{"formula": "Cd2 Cl7 Na3", "sg": "#139", "xc": "TASK", "remark": "doubtful", "hole effective mass (harmonic mean over directions) [mₑ]": 2.760}
{"formula": "ordered CdSe0.125Te0.875", "sg": "#115", "xc": "DFT (PBEsol)", "hole effective mass (harmonic mean over directions) [mₑ]": 0.134, "Voigt–Reuss–Hill shear modulus [GPa]": 14.26, "VRH-averaged elastic modulus E [GPa]": 38.48, "single-crystal elastic constant C11 [GPa]": 65.65, "single-crystal elastic constant C12 [GPa]": 25.36}
{"formula": "Al2 S1 Se2", "sg": "#109", "xc": "r2SCAN meta-GGA", "hole effective mass (harmonic mean over directions) [mₑ]": 0.557, "largest normal-mode wavenumber at the simulation cell's Brillouin-zone center [cm^-1]": 503.7}
{"formula": "Au3 Rb1 Te2", "sg": "#164", "xc": "r2SCAN meta-GGA", "hole effective mass (harmonic mean over directions) [mₑ]": 0.553}
{"formula": "F4 K2 Pt1", "sg": "#123", "xc": "r2SCAN meta-GGA", "remark": "doubtful", "hole effective mass (harmonic mean over directions) [mₑ]": 0.908}
{"formula": "P1 S2 Se1 Zn1", "sg": "#2", "xc": "r2SCAN+D3(BJ)", "remark": "doubtful", "hole effective mass (harmonic mean over directions) [mₑ]": 0.684}
{"formula": "Ba2LaFeO6", "sg": "Fm-3m", "xc": "DFT (PBEsol)", "remark": "not the ground state; doubtful", "hole effective mass (harmonic mean over directions) [mₑ]": 1.722}
{"formula": "Ge1 S3 Se1 Zr1", "sg": "#36", "xc": "DFT-LDA", "hole effective mass (harmonic mean over directions) [mₑ]": 0.454}
{"formula": "Ca2 Pt1 Se1", "sg": "#166", "xc": "TASK", "remark": "doubtful", "hole effective mass (harmonic mean over directions) [mₑ]": 0.412}
{"formula": "Al2 Ga3 P4 Sb1", "sg": "#160", "xc": "r2SCAN meta-GGA", "hole effective mass (harmonic mean over directions) [mₑ]": 0.218}
{"formula": "NaBaHgSb", "sg": "F-43m", "xc": "WC", "hole effective mass (harmonic mean over directions) [mₑ]": 1.507}
{"formula": "ordered BaS0.75Se0.25", "sg": "#221", "xc": "DFT (PBEsol)", "hole effective mass (harmonic mean over directions) [mₑ]": 0.507, "Voigt–Reuss–Hill shear modulus [GPa]": 25.13, "VRH-averaged elastic modulus E [GPa]": 63.52, "single-crystal elastic constant C11 [GPa]": 101.3, "single-crystal elastic constant C12 [GPa]": 16.52}
{"formula": "Ca1 Mg1 O8 Y4", "sg": "#38", "xc": "r2SCAN meta-GGA", "remark": "doubtful", "hole effective mass (harmonic mean over directions) [mₑ]": 1.536}
{"formula": "N2 Si1 Sr1", "sg": "#122", "xc": "r2SCAN meta-GGA", "hole effective mass (harmonic mean over directions) [mₑ]": 1.252, "Voigt–Reuss–Hill shear modulus [GPa]": 77.09, "VRH-averaged elastic modulus E [GPa]": 196.7, "single-crystal elastic constant C11 [GPa]": 317.7, "single-crystal elastic constant C12 [GPa]": 71.62}
{"formula": "ordered In0.25Ga0.75Sb", "sg": "#25", "xc": "TASK", "hole effective mass (harmonic mean over directions) [mₑ]": 0.067}
{"formula": "Al1 Ir1 Ru1 Zr1", "sg": "#216", "xc": "mTASK", "remark": "doubtful", "hole effective mass (harmonic mean over directions) [mₑ]": 0.121}